DFT results

Compound  Symmetry  System  Theory  Remark  Result
monoclinic hafnia  No. 14  C<sub>O</sub>–Nb<sub>Hf</sub> pair, charge +2, spin 1/2, on the O site with 3 Hf at a mean 2.08 Å, about C1 symmetry, nucleus: Nb with 6 O at 1.99 to 2.19 Å and 1 C at 2.02 Å, part of the defect, 2.02 Å from the atom with the most spin  PBEsol on HSE06 geometries  -  net spin on the atom (in its Voronoi cell) 0.102 electrons
pseudomorphic Si0.5Ge0.5 on Si(001)  -  Ge atom (bonded to 1 Si at 2.41 Å and 2 Ge at 2.48 to 2.50 Å; 2.0 Å from the defect's centre; 6.1 Å into the Si0.5Ge0.5 from the interface) at a Si vacancy (charge -2; 4.9 Å into the Si0.5Ge0.5 from the interface) in a stack  r2SCAN ΔSCF on HSE06 geometries  atoms' shifts narrowly missed their lab check; one small model of the interface  core-level Ge 2p binding-energy shift (relative to the same atom without the defect) -1.13 eV
α-cristobalite SiO2(101) with 4.9 single silanols per nm²  -  gain peak (mostly the O-H stretch of weakly hydrogen-bonded OH bonded to Si) in the infrared difference spectrum (after less before, reacting groups only, field normal to the surface, 20 cm-1 line width) of the step O-SiMe3* + AlMe3 → O-AlMe2* + SiMe4 (earlier: SiMe3(NMe2) binds at O-H and loses NMe2 as HNMe2), 1.6 nm² cell  r2SCAN+rVV10  not checked against measurements; the product may have lower forms  infrared intensity gained (per cell, as that of one line of the same height) 96 km/mol
ordered Hf<sub>0.5</sub>Zr<sub>0.5</sub>O<sub>2</sub>  No. 7  Au<sub>Hf</sub>, total spin moment of 0 μB in the -1 charge state and 1 μB in the -2 charge state  HISS + one-dimensional multiphonon theory with HSE06 coupling  the host also self-traps holes; other routes probably dominate; depends on where the coupling is taken; such values missed their lab check badly, and real capture can be far faster  direct multiphonon capture cross-section at 300 K (hole capture at charge -2) 1.7e-22 cm²
amorphous In-Ga-Zn oxide (In:Ga:Zn = 3:1:1)  -  Ga atom (bonded to 4 O at 1.81 to 1.87 Å), defect-free, quenched sample 6  LAK on r2SCAN geometries  such values missed their lab check; a learned potential made the glass  quadrupole coupling C_Q of ⁷¹Ga 12.9 MHz
FE Hf<sub>0.5</sub>Zr<sub>0.5</sub>O<sub>2</sub>(001) (Pca2_1) between Si-terminated CoSi<sub>2</sub>(001) plates with no voltage across them  -  8 cation planes thick, ordered alloy, fluorite-type CoSi2 strained to fit the film, abrupt single-domain model, polarization counted from cubic fluorite, with 1/2 O removed and 1/2 N added for each outermost cation at its top interface  LDA on r2SCAN+rVV10 geometries  not checked against measurements; the electrode is strained by up to 5.1%; such voltages were far off in lab checks, mostly with the wrong sign  built-in voltage (top electron barrier minus bottom, at zero displacement field) 0.20 V
Si(111), with one OH on each top Si atom  -  ordered monolayer of the silanetriol C12H28O3Si (O-H* + R-Si(OH)3 → O-Si(OH)2R* + H2O, R = dodecyl), 2-molecule cell, 3.13 molecules/nm²  optB88-vdW on rev-vdW-DF2 geometries  not checked against measurements; the silanes aren't cross-linked  reaction energy per molecule (from the uncoated surface and the gas, negative if favourable) -2.35 eV
an intermediate of the gas-phase ligand exchange Al(CH3)2Cl + Al(N(CH3)2)3 → Al(N(CH3)2)(CH3)2 + Al(N(CH3)2)2Cl  -  singlet, with both the old and the new bonds  ωB97X-D3(BJ)  -  Al-Cl distance (bond that the reaction breaks) 2.33 Å; Al-Cl Mayer bond order (bond that the reaction breaks) 0.59; Al-N distance (bond that the reaction breaks) 1.95 Å; Al-N Mayer bond order (bond that the reaction breaks) 0.67; Al-N distance (bond that the reaction forms) 1.95 Å; Al-N Mayer bond order (bond that the reaction forms) 0.65